formula & space group & theory & result \\
\hline
CuCaO$_2$ & #11 & r²SCAN+U & occupation n_3d per Cu atom 9.2; normalized first moment of the occupied Cu 3d projected density of states about the VBM -3.37 eV; occupation n_2p per O atom 5.3; normalized first moment of the occupied O 2p projected density of states about the VBM -1.96 eV \\
Cu2Ag3 & C2/m & r2SCAN & occupation n_3d per Cu atom 9.8; centre of gravity of the occupied Cu 3d states with respect to the Fermi energy -2.78 eV; occupation n_4d per Ag atom 9.9; centre of gravity of the occupied Ag 4d states with respect to the Fermi energy -4.89 eV \\
Sn$_2$SeS & #11 & r²SCAN+rVV10 & occupation n_5s per Sn atom 1.8; normalized first moment of the occupied Sn 5s projected density of states about the VBM -5.96 eV; occupation n_5p per Sn atom 1.8; occupation n_4p per Se atom 4.5; normalized first moment of the occupied Se 4p projected density of states about the VBM -3.05 eV; occupation n_3p per S atom 4.6 \\
Mn3Fe3Si2 & R3m & r2SCAN & occupation n_3d per Mn atom 5.9; centre of gravity of the occupied Mn 3d states with respect to the Fermi energy -2.61 eV; occupation n_3d per Fe atom 6.8; centre of gravity of the occupied Fe 3d states with respect to the Fermi energy -2.56 eV; occupation n_3p per Si atom 3.3; centre of gravity of the occupied Si 3p states with respect to the Fermi energy -4.55 eV \\
MoSnSr$_2$O$_6$ & #14 & r2SCAN & occupation n_2p per O atom 5.1; normalized first moment of the occupied O 2p projected density of states about the VBM -4.72 eV \\
Al$_8$NiHf$_2$ & #123 & r2SCAN & occupation n_5d per Hf atom 3.5; centre of gravity of the occupied Hf 5d states with respect to the Fermi energy -2.98 eV; occupation n_3d per Ni atom 8.9; centre of gravity of the occupied Ni 3d states with respect to the Fermi energy -3.10 eV; occupation n_3p per Al atom 2.2; centre of gravity of the occupied Al 3p states with respect to the Fermi energy -4.20 eV \\
Pd$_6$Y$_2$P & #225 & r2SCAN & occupation n_4d per Y atom 1.8; centre of gravity of the occupied Y 4d states with respect to the Fermi energy -3.61 eV; occupation n_4d per Pd atom 9.3; centre of gravity of the occupied Pd 4d states with respect to the Fermi energy -3.81 eV; occupation n_3p per P atom 3.6; centre of gravity of the occupied P 3p states with respect to the Fermi energy -5.54 eV \\
Hf$_2$Si & #62 & r2SCAN & occupation n_5d per Hf atom 3.2; centre of gravity of the occupied Hf 5d states with respect to the Fermi energy -2.12 eV; occupation n_3p per Si atom 3.0; centre of gravity of the occupied Si 3p states with respect to the Fermi energy -3.28 eV \\